Simulation summary

| compound | space group | method | volume per atom [Å^3/atom] |
|---|---|---|---|
| Rb$_{2}$CaPu$_{3}$O$_{12}$ | P$\bar{1}$ | r2SCAN+U | 17 |